According to r2SCAN ΔSCF on r2SCAN+rVV10 geometries, a surface Hf atom (bonded to 5 O, and to O of the adsorbate; 1.1 Å below the adsorbate-free surface's top heavy atom; one of 2 alike) beside intact adsorbed RuO4 on clean monoclinic HfO2(001) surface (coverage = 0.95/nm2) (remark: its lab check passed, but had no case like this; the surface is metastable, as it has a lower form; a bond of the surface opens; less sure for a transition metal in a compound) has a XPS chemical shift of Hf 4f7/2 from the substrate component of -0.03 eV, an initial-state component of the Hf 4f7/2 binding energy shift with respect to the substrate line of -0.17 eV and a Hf 4f7/2 XPS shift due to final-state effects, measured from the substrate's own peak of 0.14 eV.
According to PBEsol ΔSCF on r2SCAN+rVV10 geometries, a Hf atom (bonded to 4 Cl, and to 2 N of the surface) of intact adsorbed HfCl4 on NH-terminated TiN(111) (1 ML of NH on the sites of the next N layer) (coverage = 1.08/nm2) (remark: not checked against measurements; an idealized termination; less sure for a transition metal in a compound) has an E_B(Hf 4f7/2) + Φ(adsorbate-free surface) − E_B(Hf 4f7/2 of Hf bonded to 4 Cl in gas-phase HfCl4) of -5.10 eV.
According to r2SCAN ΔSCF on r2SCAN+rVV10 geometries, a Hf atom (in C9H24HfN3; bonded to 3 N, and to O of the surface) of the adsorbed product of the step O-H* + Hf(NEtMe)4 → O-Hf(NEtMe)3* + HNEtMe on Al2O3(0001) (α phase, hydroxylated, terminal OH: 5.1 nm⁻², bridging OH: 5.1 nm⁻²) (coverage = 0.73/nm2) (remark: not checked against measurements; the product may have lower forms; less sure for a transition metal in a compound) has a shift in Hf 4f7/2 binding energy from that of Hf with 4 N nearest neighbours in Hf(NEtMe)4 vapour of -0.20 eV, an initial-state contribution to the Hf 4f7/2 core-level shift relative to Hf bonded to 4 N in gaseous Hf(NEtMe)4 of 0.24 eV and a ΔBE_FS of Hf 4f7/2 relative to Hf bonded to 4 N in gaseous Hf(NEtMe)4 of -0.44 eV.
At the r2SCAN ΔSCF on r2SCAN+rVV10 geometries level, a Hf atom (bonded to 4 N, and to O of the surface) of intact adsorbed Hf(NMe2)4 on hydroxylated MgO(111) substrate with 13.1 × 10¹⁴ bridging OH groups/cm² (coverage = 1.09/nm2) (remark: not checked against measurements; less sure for a transition metal in a compound) shows a Hf 4f7/2 core-level shift referenced to Hf bound to 4 N in gaseous TDMAH of -1.43 eV, an initial-state Hf 4f7/2 binding-energy shift with respect to Hf bonded to 4 N in the gas-phase Hf(NMe2)4 molecule of -0.62 eV and a final-state part of the Hf 4f7/2 CLS vs. Hf bonded to 4 N in gas-phase TDMAH of -0.81 eV.
At the RPBE ΔSCF on r2SCAN+rVV10 geometries level, a Hf atom (bonded to 4 Br, and to 3 Co of the surface) of intact adsorbed HfBr4 on clean Co(0001) (coverage = 1.19/nm2) (remark: not checked against measurements; about the mean of a spin-split line; less sure for a transition metal in a compound) shows an E_B(Hf 4f7/2) + Φ(adsorbate-free surface) − E_B(Hf 4f7/2 of Hf bonded to 4 Br in gas-phase HfBr4) of -3.21 eV.
According to r2SCAN ΔSCF on r2SCAN+rVV10 geometries, a Hf atom (bonded to 3 N and C, and to 3 W of the surface) of intact adsorbed HfCp(NMe2)3 on bare W(110) (coverage 0.88 per nm²) (remark: not checked against measurements; partly dissociated, with a bond stretched by over 18%; less sure for a transition metal in a compound) has a core-level Hf 4f7/2 binding-energy shift (relative to Hf bonded to 3 N and 5 C in gaseous HfCp(NMe2)3, after adding the adsorbate-free surface's work function) of -0.54 eV, an initial-state part of the Hf 4f7/2 shift (relative to Hf bonded to 3 N and 5 C in gaseous HfCp(NMe2)3, after adding the adsorbate-free surface's work function) of 1.75 eV and a final-state (screening) part of the Hf 4f7/2 shift (relative to Hf bonded to 3 N and 5 C in gaseous HfCp(NMe2)3, after adding the adsorbate-free surface's work function) of -2.29 eV.
According to r2SCAN ΔSCF on r2SCAN+rVV10 geometries, a Hf atom (bonded to 4 I, and to 2 O of the surface) of intact adsorbed HfI4 on clean anatase TiO2(101) (coverage = 0.86/nm2) (remark: not checked against measurements; less sure for a transition metal in a compound) has a XPS chemical shift of Hf 4f7/2 vs. Hf bonded to 4 I in HfI4(g) of -1.27 eV, an initial-state component of the Hf 4f7/2 binding energy shift with respect to Hf coordinated by 4 I atoms in gaseous HfI4 of -0.22 eV and a screening contribution to the Hf 4f7/2 binding energy shift with respect to Hf bound to 4 I atoms in gaseous HfI4 of -1.05 eV.
According to PBEsol ΔSCF on r2SCAN+rVV10 geometries, a Hf atom (bonded to 4 I, and to Ge of the surface) of intact adsorbed HfI4 on bare Ge(100) in the p(2×2) buckled-dimer reconstruction (coverage = 0.78/nm2) (remark: not checked against measurements; less sure, as electrons probably drifted into a level that the hole pulls down; less sure for a transition metal in a compound) has a XPS chemical shift of Hf 4f7/2 vs. Hf bonded to 4 I in HfI4(g) of -1.84 eV.
At the PBEsol ΔSCF on r2SCAN+rVV10 geometries level, a Hf atom (bonded to H, 6 C and 2 Cl, and to 3 Ru of the surface) of intact adsorbed HfCp2Cl2 on clean Ru(0001) (coverage = 0.99/nm2) (remark: not checked against measurements; partly dissociated, with a bond stretched by over 18%; less sure for a transition metal in a compound) shows a core-level Hf 4f7/2 binding-energy shift (relative to Hf bonded to 2 Cl and 10 C in gaseous HfCp2Cl2, after adding the adsorbate-free surface's work function) of -1.46 eV.
According to PBEsol ΔSCF on r2SCAN+rVV10 geometries, a Hf atom (in a molecule with no bond to the surface; bonded to 4 N) of intact adsorbed Hf(NEtMe)4 on low-cristobalite SiO2 (101) facet carrying trimethylsilyloxy groups at 2.4/nm² and OH at 2.4/nm² (coverage = 0.61/nm2) (remark: not checked against measurements; one of several forms of this termination; less sure for a transition metal in a compound) has a shift in Hf 4f7/2 binding energy from that of Hf with 4 N nearest neighbours in Hf(NEtMe)4 vapour of -0.63 eV.